Computed values

Within r2SCAN, orthorhombic intermetallic TaCoNi$_{14}$ (Amm2) is found to have a mean Bader effective charge Q$_{B}$ of Ta of 1.27 e, a mean Bader effective charge Q$_{B}$ of Co of -0.08 e and a mean Bader effective charge Q$_{B}$ of Ni of -0.09 e. Within r2SCAN+rVV10, rhombohedral cesium lanthanum neptunium sulfide Cs$_{4}$La$_{3}$NpS$_{8}$ (R$\bar{3}$m) is found to have an electron effective mass m$_{n}$* (density of states) of 0.46 mₑ, an effective density of states in the conduction band at 300 K of 7.9e+18 cm⁻³, a spacing of the two lowest conduction bands in the spin channel of the CBM of 0.03 eV, an energy separation to the opposite-spin conduction band minimum of 0.11 eV, an effective mass of a hole (m*$_{h}$) of 4.0 mₑ and a m*$_{DOS}$,h of 4.2 mₑ. Within r2SCAN, orthorhombic neodymium iridium boride NdIr$_{2}$B$_{2}$ (Fddd) is found to have an average Bader volume of Nd of 18.6 Å³, an average Bader volume of Ir of 19.7 Å³ and an average Bader volume of B of 8.5 Å³. Within r2SCAN+rVV10 shifted to the HSE06 gap, triclinic C$_{18}$H$_{26}$N$_{4}$O$_{12}$Zn (P$\bar{1}$) is found to have a n (λ = 589 nm, E at 37° to b) of 1.58, a n (λ = 589 nm, E at 56° to b) of 1.76 and a 589 nm refractive index along an indicatrix axis inclined at 46° to a of 1.81. Within r2SCAN, monoclinic intermetallic BaSrGa (C2/m) is found to have a theoretical band gap of 0.00 eV. Within r2SCAN, tetragonal CuAl$_{3}$As$_{2}$Se$_{2}$ (P$\bar{4}$m2) is found to have a Cu 3d electron count per atom (filled states) of 9.8, a VBM-referenced center of mass of the occupied Cu 3d partial DOS of -1.54 eV, an Al 3p electron count per atom (filled states) of 1.7, an As 4s electron count per atom (filled states) of 1.4, a VBM-referenced center of mass of the occupied As 4s partial DOS of -11.53 eV and an As 4p electron count per atom (filled states) of 3.9. orthorhombic lithium barium neptunium selenide LiBaNpSe$_{3}$ (Cmcm) was studied in HSE06, where its theoretical band gap equals 1.30 eV. tetragonal ordered RbMg$_{0.5}$Cd$_{0.5}$Bi (P$\bar{4}$m2) was studied in r2SCAN+rVV10 shifted to the HSE06 gap, where its theoretical onset energy in excess of the band gap E$_{g}$ equals 0.11 eV, its optical absorption edge at 10 μm⁻¹ (direct transitions only) equals 1.98 eV, its coefficient of direct absorption for 589 nm light equals 19 per μm and its ideal solar cell efficiency η (thickness L = 0.5 μm, direct absorption) equals 9.2 %. Within r2SCAN, monoclinic Hf$_{4}$BSe$_{5}$ (C2/m) is found to have a width of the hyperbolic region of 0.15 eV and an average interband contribution to Im(ε) in the 800–2500 nm range of 3.1. KMnCr2O8 (P-1) was studied in r2SCAN+U, where its hull distance equals 13 meV per atom and its theoretical density equals 3.03 g/cc. Within r2SCAN, Mg3Ir2In2 (R-3m) is found to have a width of the hyperbolic region of 0.00 eV and an average interband contribution to Im(ε) in the 800–2500 nm range of 25. tetragonal strontium ruthenium boride Sr$_{2}$Ru$_{7}$B$_{8}$ (P4$_{2}$/m) was studied in r2SCAN, where its imaginary part of the interband dielectric function at 0.5 eV equals 35, its imaginary part of the interband dielectric function at 0.75 eV equals 18, its imaginary part of the interband dielectric function at 1 eV equals 16, its imaginary part of the interband dielectric function at 1.25 eV equals 17, its imaginary part of the interband dielectric function at 1.5 eV equals 16 and its imaginary part of the interband dielectric function at 2 eV equals 20. tetragonal lead sulfide PbS (I4/mmm) was studied in r2SCAN+rVV10, where its pressure derivative of the band gap equals -152 meV/GPa, its theoretical dE_g/d ln V equals 3.82 eV and its bulk modulus (K) equals 25.1 GPa. When PbS (Fm-3m) is measured, the pressure slope of the gap is -91 meV/GPa (295 K, direct gap, optical absorption edge). When PbS (rock salt, Fm-3m) is measured, the bulk modulus is 59.33 GPa (single crystal, from stiffness constants). rhombohedral ruthenium iodide RuI$_{3}$ (R$\bar{3}$) was studied in r2SCAN+rVV10, where its minimum Ru–I interatomic distance equals 2.67 Å. Within r2SCAN, orthorhombic strontium cerium nickel germanide SrCeNi$_{2}$Ge$_{4}$ (Amm2) is found to have a g(E$_{F}$) of 0.47 per eV per atom. orthorhombic intermetallic Ba$_{5}$Bi$_{4}$ (Cmce) was studied in r2SCAN + SOC, where its valence-band spin splitting equals 0.00 meV, its coefficient α of the SOC-induced valence-band spin splitting equals 0.00 eV Å, its CB spin splitting equals 0.00 meV and its linear spin-splitting coefficient of the conduction band equals 0.00 eV Å.